DFT results

At the r²SCAN+rVV10 level, C18H13Br (space group No. 2) shows an electron mass (at 9° from c) of 1.1 m_e, an electron mass (at 20° from a) of 5.9 m_e and an electron mass (at 7° from the normal to the ac plane) of 16 m_e.